First-principles data

When SiFI* → SiF* + I* on Si/Ti-terminated Ti₅Si₃(0001) is calculated with harmonic transition-state theory on rev-vdW-DF2 (remark: this method missed its lab check on barriers; the program warned about an electronic state; the barrier may be far too high, as the top wasn't joined to the reactant; no saddle, as the path falls straight to the products), the log10 of the forward rate constant in s⁻¹ (200 °C) is 5.4, the log10 of the forward rate constant in s⁻¹ (300 °C) is 6.6, the log10 of the forward rate constant in s⁻¹ (400 °C) is 7.5 and the log10 of the backward rate constant in s⁻¹ (300 °C, per site at unit coverages) is -1.5.
We ran DFT (r2SCAN) on an O atom (bonded to 3 Ga; 3.34 Å from the defect) at an O vacancy holding one H (charge +1; as H on metal; the missing O was bonded to 1 In and 3 Ga; nearest metals Ga at 1.9 Å, Ga at 1.9 Å, Ga at 2.2 Å, In at 2.3 Å and Ga at 3.4 Å) in amorphous In-Ga oxide (In:Ga = 1:2) (remark: not checked against measurements; a learned potential made the glass; without the cell's charged background, about 0.2 eV higher per unit of positive charge; with the core hole its sign may differ) and found that its initial-state O 1s binding-energy shift (relative to its element's mean in the defect-free film) is -0.60 eV and its initial-state O 1s binding-energy shift (relative to the same atom without the defect) is 0.20 eV.
We ran BEEF-vdW on rev-vdW-DF2 geometries on an ordered monolayer of the phosphonic acid C6H7O3P (R-PO(OH)2 → RPO3H* + H*, R = phenyl, H* on a surface anion) on bare MgO(100) surface (4.55 × 10¹⁴ molecules/cm², 2 per cell) (remark: this kind of calculation missed its lab check; such changes were mostly too negative; protons moved, so the layer isn't quite the equation's product; the molecules pull a cation off the surface, and may etch it) and found that its change in work function on coating (the step in the vacuum level, with no band bending) is -0.73 eV.
When the Al_{Ge}–V_{O} complex in alpha-quartz GeO₂ [P3₁21] (charge +1, atom: Al with 4 O at 1.70 to 1.97 Å, part of the defect) is calculated with PBEsol ΔSCF on r2SCAN geometries (remark: such values missed their lab check, which had only other elements), the core-level Al 2p binding-energy shift (relative to Al on Ge's site at charge -1) is 1.76 eV.
When gaseous SnC3ClH7O, the monomer of Sn2(OiPr)2Cl2 (from the P21/c crystal, 2 f.u. per primitive cell) is calculated with rev-vdW-DF2, the lowest harmonic wavenumber is 13 cm-1.
When the recoil ejection of HfF from the surface of F-modified hydroxylated m-HfO₂(-111) (2.3 terminal + 2.3 bridging OH/nm², 4.6 OH/nm² replaced by F) (E_kick = 19.54 eV away from the surface along its normal, on HfF as a whole incl. bridging ligands, single run, 5 Hf-O, 1 Hf-F and 1 F-Hf anchoring bonds, Hf 1.19 Å below the topmost atom, 1.31 nm² cell, 0 K, fragment tracked as kicked atoms with attached ligands, dissociated ones removed) is calculated with r2SCAN molecular dynamics (remark: may be off, as the trajectory didn't conserve energy well), the kinetic energy of the departing fragment along the normal (at 13.5 fs) is 17.09 eV, the kinetic energy of the departing fragment along the normal (at 24.76 fs) is 13.98 eV, the kinetic energy of the departing fragment along the normal (at 39.91 fs) is 10.31 eV, the kinetic energy of the departing fragment along the normal (at 57.35 fs) is 6.91 eV, the kinetic energy of the departing fragment along the normal (at 78.63 fs) is 3.70 eV and the kinetic energy of the departing fragment along the normal (at 112.2 fs) is 2.34 eV.
We ran ωB97M-V/C-PCM//B3LYP-D4 on the aqueous cleavage of the Ti-N bond of Ti(OOH)(OH)2-NHTi(OH)3 (a cluster model of titanium nitride in peroxide) by water (microsolvated by 3 additional waters, hydrolysis in pure water) (remark: this method missed its lab check; the metal has fewer neighbors than in many solids, so may react far more easily than its film; the metal may hold too few waters; ωB97M-V's barriers on metals are below measured ones; forms with a further bridge, which can be much lower, were left out) and found that its Gibbs energy barrier at 25 °C (largest rise from the reactants or any minimum reached first) is 23.8 kJ/mol and its log10 of the Eyring rate per bond in s⁻¹ (25 °C, in pure water) is 8.6.
We ran hybrid DFT (HSE06) on a Ga atom (bonded to 4 O at 1.81 to 1.89 Å; 2.2 Å from the defect's centre; 4.4 Å into the amorphous InGaZnO4 from the interface) at a Ga vacancy with added 2 H (charge -1; 2.4 Å into the amorphous InGaZnO4 from the interface) in a stack of amorphous SiO2 on amorphous InGaZnO4 (remark: one small model of the interface; includes a wider rearrangement of the stack; atoms move off their sites) and found that its intrinsic-atomic-orbital (IAO) charge of Ga (ground state) is 1.10 e.
We ran PBEsol on rescaled r2SCAN geometries on a self-supporting film (orientation (100), thickness 1.42 nm) of Mo₃Al [Pm-3n] (11-layer slab, Al/Mo-terminated on both sides) and found that its density of states at the Fermi level is 0.591 states/(eV atom).
We ran RPBE on rescaled r2SCAN geometries on interstitial I in NiAl [Pm-3m] (most stable site, I taken from HI with release of H2) (remark: not checked against measurements; the lowest interstitial has a host atom off its site, which may take a high barrier to reach; the small cell strains the interstitial, raising its energy) and found that its solution energy (without zero-point energy) is 9.16 eV and its solution energy (with zero-point energy from r2SCAN) is 9.18 eV.
We ran ωB97M(2) with measured sublimation enthalpies and rev-vdW-DF2's formation energy of the solid on the reaction Ti(N(CH3)2)3Cp(g) + 2 SiHCl3(g) + 8 H2(g) → TiSi2(s) + 3 HCN(g) + 8 CH4(g) + 6 HCl(g) (remark: the same calculation in ωB97M-V missed its lab check) and found that its reaction enthalpy at 298 K is 1.87 eV.
We ran RPBE//r2SCAN+rVV10 on the reaction CH3Cl(g) → CH3* + Cl* (dissociative adsorption) at two neighbouring atoms of a step's edge (bare Si and bare Si) on otherwise H-terminated 4H-SiC(000-1) with bilayer steps (cell cross-section 2.62 nm² parallel to the surface) (remark: not checked against measurements; a structure isn't fully relaxed; its electronic state is in doubt) and found that its reaction energy (from the separated reactants to the product) is -3.61 eV.
We ran DFT (r2SCAN) on a Ga atom (bonded to 5 O; to 4 O without the defect; 3.85 Å from the defect) at an O vacancy with one H 3.0 Å away (charge -1; as H on metal; the missing O was bonded to 1 In, 1 Ga and 1 Zn; the metals nearest to the vacant site are Zn at 1.6 Å, In at 2.0 Å, Ga at 2.5 Å, Zn at 3.1 Å and Zn at 3.5 Å) in amorphous InGaZnO₄ cooled from the melt at 270 K/ps (remark: not checked against measurements; a learned potential made the glass; it may ionize in a larger cell; metals trap two of the electrons, and in HSE06 such forms are almost never as stable as charge +1; includes a lasting rearrangement of the glass; without the cell's charged background, about 0.2 eV higher per unit of positive charge; with the core hole its sign may differ) and found that its initial-state Ga 1s binding-energy shift (relative to its element's mean in the defect-free film) is -0.26 eV and its initial-state Ga 1s binding-energy shift (relative to the same atom without the defect) is -0.57 eV.
When CH₃CH(CH₃)OH* → CH₃C(CH₃)OH* + H* on Rh(111) at a MeCp precoverage of 1.9 nm⁻² (1.57 nm² of surface per periodic cell) is calculated with RPBE//rev-vdW-DF2 (remark: any barrier to entering the layer is left out), the energy of the transition state relative to the gas-phase reactant is 1.42 eV.
When an O atom (bonded to 1 Ga and 3 Zn; 3.15 Å from the defect) at an O vacancy holding one H (charge -1; as H on metal; the missing O was bonded to 1 Ga and 2 Zn; nearest metals Zn at 1.3 Å, Zn at 2.0 Å, Ga at 2.7 Å, Ga at 3.2 Å and Ga at 3.4 Å) in non-crystalline Ga-Zn oxide of metal composition Ga:Zn = 1:2 is calculated with DFT (r2SCAN) (remark: such values missed their lab check; a learned potential made the glass; metals trap two of the electrons, and in HSE06 such forms are almost never as stable as charge +1), the quadrupole coupling C_Q of ¹⁷O is -3.85 MHz and the field-gradient asymmetry η is 0.55.
We ran RPBE on r2SCAN geometries on Cr diffusion via vacancies in ScAl [Pm-3m] (at a Sc lattice site with a paired Sc vacancy, rich limits bounded by the pure elements or by spontaneously forming vacancies, no competing compounds included) (remark: the same calculation in r2SCAN missed its lab check; the whole cell distorts, so it may depend on the cell's size; an upper bound; diffusion in real samples may be far faster) and found that its activation energy of diffusion with equilibrium vacancies (Sc-rich) is 2.35 eV and its activation energy of diffusion with equilibrium vacancies (Al-rich) is 1.49 eV.
When interstitial H near the interface of amorphous HfO2 on amorphous In2O3 (3.4 Å into the amorphous HfO2 from interface 1, bonded to 1 O at charge +1, bonded to 2 Hf at charge -1) is calculated with hybrid DFT (HSE06) (remark: one site in one model; a metastable level; not converged with the cell's size; its depth differs with its charge; this method missed its lab check; includes rebonding), the mass-weighted displacement ΔQ between the charge states (0/-1) is 23.7 amu^½ Å.
When Co_{Hf} in ordered Hf₀.₅Zr₀.₅O₂ [Pc] (polar orthorhombic phase, Hf and Zr in alternate (001) planes, charge -3, spin 1, about C1 symmetry, nucleus: O with 1 Hf at 1.98 Å, 1 Zr at 2.04 Å and 1 Co at 2.09 Å, 2.09 Å from the atom with the most spin) is calculated with r2SCAN on HSE06 geometries, the quadrupole coupling eQVzz/h of ¹⁷O is -1.84 MHz and the net spin on the atom (in its Voronoi cell) is 0.015 electrons.
We ran PBEsol on rescaled r2SCAN geometries on a freestanding 0.46-nm-diameter nanowire oriented along the [100] direction of W₂N [I4₁/amd] (6 atoms/cell, cell formula W₄N₂) (remark: not checked against measurements; run without spin, though it may be magnetic) and found that its excess energy over the bulk crystal (0 K) is 1.845 eV/atom and its excess energy per nominal surface area (0 K) is 2.86 J/m².
When a 3-atom Ti nanocluster on the Si(100)-(2×1) surface whose dimer atoms are each terminated by one H (lowest-energy isomer located, incl. any surface reaction) is calculated with DFT-PBEsol (remark: the same calculation in r2SCAN+rVV10 missed its lab check; an atom lies within the surface; it reacts with the surface, and a lower structure may well be missing), the binding energy per atom against isolated adatoms (positive if bound) is 1.01 eV.
When the Al_{Si}–Hᵢ complex in ZrSiO₄ [I4₁/amd] (charge -1, spin 1/2, about C1 symmetry, nucleus: O with 1 Si at 1.61 Å and 2 Zr at 2.17 to 2.19 Å, 2.17 Å from the atom with the most spin) is calculated with PBEsol on HSE06 geometries (remark: this charge is never the stable one; the sign means little, as η is near 1), the quadrupole coupling eQVzz/h of ¹⁷O is -2.47 MHz.
When ZnSe (F-43m) with Li on 6.25% of the Zn sites (1.4×10²¹ cm⁻³) (periodic array of neutral dopants, at the undoped r2SCAN lattice, no spin-orbit coupling) is calculated with TASK on r2SCAN geometries (remark: not checked against measurements), the theoretical band gap of the undoped host is 2.808 eV.
We ran PBEsol (partly with r2SCAN force constants) + T-matrix and Boltzmann transport on Ni_{In} in bixbyite In₂O₃ [Ia-3] (S₆ In site, charge state -1, 2 unpaired electrons, phonon scattering by free carriers neglected) (remark: the same calculation in r2SCAN missed its lab check on dopants that give free carriers; the defect's scattering is probably a little low; leaves out scattering by the defect's spin or reorientation) and found that its lattice thermal conductivity at 300 K (1e17 defects/cm³) is 12.8 W/(m K), its lattice thermal conductivity at 300 K (1e18 defects/cm³) is 12.8 W/(m K), its lattice thermal conductivity at 300 K (1e19 defects/cm³) is 12.7 W/(m K), its lattice thermal conductivity at 300 K (1e20 defects/cm³) is 12.3 W/(m K) and its lattice thermal conductivity at 300 K (1e21 defects/cm³) is 9.89 W/(m K).
We ran r2SCAN on r2SCAN+rVV10 geometries on a C atom (in C10H28GeO2SbSi2; bonded to 3 H and C; one of 2 alike) of the adsorbed product of the step O-Ge(OEt)3* + Sb(SiMe3)3 → O-Ge(OEt)2(Sb(SiMe3)2)* + SiMe3(OEt) (earlier: Ge(OEt)4 binds at O-H and loses OEt as EtOH) on hydroxylated α-cristobalite SiO₂(101) (single silanols, 4.9 OH/nm²) (areal coverage of 0.61 per square nanometer) (remark: the product may have lower forms) and found that its Bader charge of C (ground state) is 0.04 e and its range of the initial-state C 1s shifts over the like atoms (highest less lowest) is 0.19 eV.